Computed values

Crystal  Space group  Case  Method  Remark  Result
Si(111) covered with hydrogen except at the reacting site  -  band of the Si-H stretch of SiH bonded to three Si (one mode per cell) beside the reacting site before the step SiH2Cl2(g) → SiH2Cl* + Cl* (at two neighbouring top atoms (bare Si and bare Si)), 1.2 nm² cell  DFT (PBEsol)  -  vibrational frequency in the harmonic approximation 2089 cm-1
a-La2Si2O7  -  reaction Si-O + HF → Si-F + H-O of one molecule with one Si-O bond, at one 1.61 Å bond picked for a low transition state, with the attacked Si bonded to 4 O, and the leaving O to 1 Si and 2 La at angles of 121° and 125° to the bond  r²SCAN+rVV10  this method missed its lab check on reaction energies; a learned potential made the glass; other bonds change too; the search is unsure in glasses with a metal; the attacked bond doesn't fully break  change in Gibbs free energy on reaction at 1 bar per gaseous species and 25 °C -0.15 eV; change in Gibbs free energy on reaction at 1 bar per gaseous species and 400 °C 0.42 eV; change in Gibbs free energy on reaction at 1 bar per gaseous species and 900 °C 1.15 eV
cubic BN (F-43m) with a 6.25% Si fraction on the N sublattice (5.3×10²¹ cm⁻³)  -  periodic array of neutral dopants, at the undoped r2SCAN lattice, site symmetry -43m  r2SCAN meta-GGA  not checked against measurements; another form is close in energy, and other methods may prefer it  calculated bandgap variation arising from impurity-induced lattice strain alone -0.086 eV
bare (0001)-oriented ruthenium surface  -  intact adsorbed Ta(NtBu)(NEt2)3, coverage 0.63 per nm²  r²SCAN on r²SCAN+rVV10 geometries  -  electron work function (EWF) with adsorbate 3.32 eV
amorphous oxide with a metal composition of In:Ga:Zn = 2:1:3  -  Zn atom (bonded to 4 O; 3.45 Å from the defect) at an O vacancy holding one H (charge -1; as H on metal; the missing O was bonded to 3 In; nearest metals In at 2.1 Å, In at 2.6 Å, In at 2.6 Å, Ga at 2.6 Å and Ga at 3.1 Å)  LAK on r²SCAN geometries  such values missed their lab check; a learned potential made the glass; the structure isn't a minimum in HSE06; it may ionize in a larger cell; metals trap two of the electrons, and in HSE06 such forms are almost never as stable as charge +1  nuclear quadrupole coupling constant C_Q of ⁶⁷Zn 25.4 MHz
interstitial hydrogen in amorphous indium silicon zinc oxide (In:Si:Zn = 3:1:2)  -  mean over samples  HSE06 (relaxed in HSE06)  a learned potential made the glass; not checked against measurements; the RPA puts such levels lower in energy  charge transition level ε(+1/-1) below the CBM using the lowest-energy site of each charge state (-1 state restricted to the hydride) -0.70 eV
t-phase HfO2 (space group P42/nmc) with 6.25 cation% Al and 3.12 cation% W  -  stress-free, one quasi-random Hf29Al2WO64 cell  DFT-LDA  not checked against measurements; the tetragonal cell is distorted, and is tetragonal only on average  shortest cell edge in the pseudocubic setting 4.990 angstrom; intermediate pseudocubic lattice parameter 5.007 angstrom; largest of the three pseudocubic cell lengths 5.142 angstrom
cubic diamond (C)  -  nitrogen-vacancy (NV) center (NC–VC), charge 0, spin 1/2, about Cs symmetry  DD-PBE0 on HSE06 geometries  may be spin-contaminated  sum of C atomic spin populations 0.98 electrons; sum of N atomic spin populations 0.02 electrons
wurtzite AlN  P63mc, hexagonal  Sb atom occupying a N lattice site (SbN), charge -1, spin 1/2, about Cs symmetry  r²SCAN on HSE06 geometries  -  sum of Al atomic spin populations 0.63 electrons; sum of N atomic spin populations 0.38 electrons; sum of Sb atomic spin populations 0.00 electrons
quartz (SiO2)  P3221, trigonal  Cd atom occupying a Si lattice site (CdSi), charge +1, spin 3/2, about C1 symmetry, nucleus: O with 1 Si at 1.67 Å, with the most spin  PBEsol on HSE06 geometries  a lower, rearranged state exists  ¹⁷O hyperfine coupling (Axx + Ayy + Azz)/3 -16.9 MHz; anisotropic part b of the ¹⁷O hyperfine interaction (A∥ = a_iso + 2b) -27.8 MHz; ¹⁷O nuclear quadrupole coupling e²Qq/h -8.49 MHz; N↑ − N↓ in the atom's Voronoi cell 0.929 electrons
luzonite AlGa3As4  -  Pd atom occupying a Ga lattice site (PdGa), an ordered alloy  DD-RSH-CAM  -  nearest-neighbour Pd–As distance, charge state +1 2.44 angstrom; off-centre displacement of the Pd atom at charge +1 0.01 angstrom; nearest-neighbour Pd–As distance, charge state 0 2.40 angstrom; off-centre displacement of the Pd atom at charge 0 0.28 angstrom; nearest-neighbour Pd–As distance, charge state -1 2.44 angstrom; off-centre displacement of the Pd atom at charge -1 0.18 angstrom
indium zinc oxide (amorphous, 5 In per 1 Zn)  -  In atom (neighbours O at 2.10, 2.15, 2.20 and 2.20 Å; H at 1.82 Å; nearest metal Zn at 3.28 Å; 1.82 Å from the defect) at an O vacancy holding two H (charge 0; as two H on metals; the missing O was bonded to 3 In; nearest metals In at 1.8 Å, In at 2.3 Å, In at 2.4 Å, In at 3.1 Å and In at 3.3 Å)  LAK ΔSCF on r²SCAN geometries  not checked against measurements; a learned potential made the glass  In 3d XPS binding energy shift vs. the mean over In atoms in the defect-free film 0.39 eV